Q: What does r²SCAN on HSE06 geometries give for the complex formed by Zr substituting for Al and Sc substituting for Al in wurtzite AlN (space group P6₃mc) (charge -1, spin 1, about Cs symmetry, nucleus: Al with 4 N at 1.84 to 1.90 Å, 3.19 Å from the atom with the most spin, mean of 2 alike) (remark: the isotropic part lacks core polarization)?
A: The ²⁷Al isotropic hyperfine coupling constant is 3.44 MHz and the ²⁷Al dipolar hyperfine coupling b (A_∥ = a_iso + 2b) is 0.40 MHz.